Calculated properties

PBEsol run on α-cristobalite SiO2(101) with 4.9 single silanols per nm², band of the rock of CH3 bonded to C (mixed with the C-C stretch of CH3 bonded to C; the 2nd highest in wavenumber of 3 such; 2 modes per cell) at the reacting site after the step O-HfCl3* + iPrOH → O-HfCl2(OiPr)* + HCl (earlier: HfCl4 binds at O-H and loses Cl as HCl), 1.6 nm² cell (remark: not checked against measurements; another conformer than in r2SCAN+rVV10; the product may have lower forms; rough, from few k-points) finished: infrared intensity (per cell, summed over both in-plane directions) = 2.5 km/mol